First-principles data

cobalt aluminum silicide Co$_{4}$AlSi$_{3}$ (#229) / PET-OMat-S (machine-learned potential) / polycrystalline transverse sound velocity: 3.083 km s⁻¹ / θ$_{D}$ from elastic constants: 465.0 K
zirconium nickel nitride Zr$_{3}$NiN (#63) / AM05 / enthalpy of formation: -1.1 eV per atom
mercury zinc cadmium selenide Hg$_{2}$Zn$_{3}$CdSe$_{6}$ (#1) / hybrid DFT (HSE06) / atomic volume: 26 Å3/atom
MgScRh intermetallic (#107) / DFT-PBEsol / lowest q = 0 optical phonon frequency ν$_{opt}$ (minus sign if imaginary): 176.4 cm-1